1. tetragonal Li2ZnO2 in I-4: hybrid DFT (HSE06) calculated band gap 4.17 eV
2. orthorhombic CO2 in Cmce: PBE0 calculated band gap 9.07 eV
3. monoclinic Cs2PdSbP in P2_1/m: hybrid DFT (HSE06) calculated band gap 1.37 eV
4. trigonal NaLuSe2 in P-3m1: r2SCAN+rVV10 calculated band gap 2.24 eV
5. trigonal PtAu5In4 in P3m1: DFT (PBE) calculated band gap 0.00 eV
6. monoclinic K2SeS2 in P2_1: DFT (r2SCAN) calculated band gap 1.33 eV
7. cubic Ba2AsCl in Fd-3m: hybrid DFT (HSE06) calculated band gap 1.69 eV
8. monoclinic OsAsTe in P2_1/c: hybrid DFT (HSE06) calculated band gap 1.96 eV
9. monoclinic Na4LiAu3O4 in Cm: DD-r2SCANH with spin-orbit coupling calculated band gap 3.35 eV
10. hexagonal LaHS in P6_3/mmc: DD-r2SCANH with spin-orbit coupling calculated band gap 3.53 eV
11. triclinic MoMn4B5 in P-1: DFT (r2SCAN) calculated band gap 0.00 eV
12. wurtzite MgTe in P6_3mc: DD-RSH-CAM with spin-orbit coupling calculated band gap 3.79 eV; vs measured: band gap 3.49 eV (β, wurtzite, direct)
13. RbBr5 in P4bm: hybrid DFT (HSE06) calculated band gap 1.98 eV
14. orthorhombic Sr2CoO3F in Fmm2: r2SCAN+U calculated band gap 0.90 eV
15. tetragonal Li2ThF6 in I4/m: hybrid DFT (HSE06) calculated band gap 9.43 eV
16. monoclinic CsCuI2 in C2/c: hybrid DFT (HSE06) calculated band gap 3.70 eV
17. Bi2I3Cl3 in Fdd2: DFT-LDA calculated band gap 2.31 eV
18. orthorhombic CsLiHgCl4 in Ama2: hybrid DFT (HSE06) calculated band gap 4.48 eV
19. Cs2CuMnS4 in Fddd: DFT (PBE) calculated band gap 0.75 eV
20. CrVO4-type TlPO4: DFT (r2SCAN) calculated band gap 1.43 eV
21. tetragonal TlGaO2 in P4_12_12: hybrid DFT (HSE06) calculated band gap 3.57 eV
22. tetragonal CdZnBe2Te4 in I-42m: hybrid DFT (HSE06) calculated band gap 2.45 eV
23. monoclinic BaLaMgSbO6 in P2_1/m: hybrid DFT (HSE06) calculated band gap 5.24 eV
24. monoclinic NaB3O5 in Cc, no spin: DFT (PBE) calculated band gap 4.71 eV
25. orthorhombic CuZn2InS4 in Pmn2_1: hybrid DFT (HSE06) calculated band gap 2.09 eV
26. cubic Ni2CdIn in Fm-3m: DFT (r2SCAN) calculated band gap 0.00 eV
27. rhombohedral CaMg4SnSb2 in R-3m: hybrid DFT (HSE06) calculated band gap 0.83 eV
28. orthorhombic BaLuScO4 in Cmcm: hybrid DFT (HSE06) calculated band gap 5.05 eV
29. lanarkite (Pb2O(SO4)): hybrid DFT (HSE06) calculated band gap 4.30 eV
30. LiAlS2 in I-42d: hybrid DFT (HSE06) calculated band gap 4.56 eV
31. rhombohedral MgCN2 in R-3m: hybrid DFT (HSE06) calculated band gap 5.05 eV
32. monoclinic Na5VO4F2 in P2_1: an optimally tuned hybrid calculated band gap 7.49 eV